Computed values

With PBE+D4, we obtain for GaIn₃C₆N₁₂ (R3) a directional harmonic mean hole mass ⟨1/m_h*⟩⁻¹ of 1.966 m_e.
With rSCAN, we obtain for K₃CsCl₄ (Pm3̄m) (remark: doubtful) a directional harmonic mean hole mass ⟨1/m_h*⟩⁻¹ of 1.395 m_e.
With DFT (r2SCAN), we obtain for PdRbCsBr₅Cl (Imm2) (remark: doubtful) a directional harmonic mean hole mass ⟨1/m_h*⟩⁻¹ of 1.190 m_e.
Calculations on HgZnCd₂SSe₃ (Pm) with DFT-PBEsol (remark: doubtful: the gap is so narrow that the bands may be inverted) yield a directional harmonic mean hole mass ⟨1/m_h*⟩⁻¹ of 0.080 m_e.
With BLYP, we obtain for HfGeO4 (Cmmm) a directional harmonic mean hole mass ⟨1/m_h*⟩⁻¹ of 1.791 m_e.
With DFT-PBEsol, we obtain for AgPS₃ (C2/m) (remark: doubtful) a directional harmonic mean hole mass ⟨1/m_h*⟩⁻¹ of 1.111 m_e.
With PBE+D3(BJ), we obtain for an atomically thin sheet of Bi₂Sb₂S₃Te₂Se (Cm) (1 layer) (remark: doubtful) a directional harmonic mean hole mass ⟨1/m_h*⟩⁻¹ of 0.266 m_e.
With PW91, we obtain for PtNa₂H₄ (I4/mmm) (remark: doubtful) a directional harmonic mean hole mass ⟨1/m_h*⟩⁻¹ of 2.515 m_e.
With AM05, we obtain for Cd3ZnTeSe3 (Amm2) a directional harmonic mean hole mass ⟨1/m_h*⟩⁻¹ of 0.179 m_e and a mixing energy relative to Cd₃ZnTe₄ and Cd₃ZnSe₄ in the Amm2 structure of -0.905 meV/atom.
With DFT-PBE, we obtain for Al₃GaN₄ (Cm) a directional harmonic mean hole mass ⟨1/m_h*⟩⁻¹ of 0.740 m_e.
Calculations on Cr₃InO₄Cl₄ (Fmm2) with rev-vdW-DF2 yield a directional harmonic mean hole mass ⟨1/m_h*⟩⁻¹ of 1.212 m_e and a largest local spin magnetic moment μ_spin of 2.850 μB.
Calculations on Sr3ZrHfTiO9 (Amm2) with mBJ yield a directional harmonic mean hole mass ⟨1/m_h*⟩⁻¹ of 1.637 m_e.
With PBE+D3(BJ), we obtain for an atomically thin sheet of Janus SnSSe (P3m1) (4 layers) a directional harmonic mean hole mass ⟨1/m_h*⟩⁻¹ of 0.427 m_e.
With DFT-PBEsol, we obtain for Al₃ScY₂La₂O₁₂ (P4̄) a directional harmonic mean hole mass ⟨1/m_h*⟩⁻¹ of 1.087 m_e.
With LDA+SOC, we obtain for BiSbSTe₂ (R3m) (remark: doubtful: the gap is so narrow that the bands may be inverted) a directional harmonic mean hole mass ⟨1/m_h*⟩⁻¹ of 0.121 m_e.
Calculations on AlInO₃ (R3c) with DFT-PBEsol yield a directional harmonic mean hole mass ⟨1/m_h*⟩⁻¹ of 2.705 m_e, a Hill shear modulus of 101.7 GPa, a Hill Young's modulus E_H of 257.6 GPa, a second-order elastic constant C11 of 376.3 GPa and a second-order elastic constant C12 of 157.1 GPa.